DFT results

When CaMnCr4Se8 (space group F-43m, No. 216) is calculated with hybrid DFT (HSE06), the calculated energy band gap is 1.35 eV.